When the AsHI⁺ + H + 2e⁻ channel in electron ionization of gaseous AsH2I is calculated with r²SCAN-D4//ωB97X-D3(BJ) (remark: not checked against measurements), the thermochemical threshold at 0 K is 11.41 eV.
When the gas-phase dissociative ionization e⁻ + AlBr3(OMe2) → AlBr3⁺ + Me2O + 2 e⁻ is calculated with ωB97M-V//ωB97X-D3(BJ) (remark: not checked against measurements), the thermochemical threshold at 0 K is 11.79 eV.
We ran B2GP-PLYP-D3(BJ)//ωB97X-D3(BJ) on electron-impact ion-pair formation from gas-phase GeCl2 giving GeCl⁺ and Cl⁻ (remark: not checked against measurements) and found that its thermochemical threshold at 0 K is 7.87 eV.
We ran CCSD(T)//ωB97X-D3(BJ) on the loss of I⁻ from PbI2 on gas-phase electron attachment to leave neutral PbI (remark: not checked against measurements) and found that its thermochemical threshold at 0 K is -0.70 eV.
When dissociative electron capture by gaseous MoH2 to give MoH⁻ and atomic hydrogen is calculated with CCSD(T)//ωB97X-D3(BJ) (remark: not checked against measurements; a ground state's spin is unsure; spin-contaminated), the thermochemical threshold at 0 K is 1.81 eV.
We ran CCSD(T)//ωB97X-D3(BJ) on the loss of O⁻ from TeO2F on gas-phase electron attachment to leave neutral TeOF (remark: not checked against measurements) and found that its thermochemical threshold at 0 K is 1.12 eV.
We ran r²SCAN-D4//ωB97X-D3(BJ) on the gas-phase dissociative electron attachment e⁻ + Mo(NtBu)2(OH)2 → Mo(NtBu)(OH)2⁻ + NtBu (remark: not checked against measurements) and found that its thermochemical threshold at 0 K is 3.83 eV.
When the gas-phase dissociative electron attachment e⁻ + SrCl → Sr + Cl⁻ is calculated with B2GP-PLYP-D3(BJ)//ωB97X-D3(BJ) (remark: not checked against measurements), the thermochemical threshold at 0 K is 0.76 eV.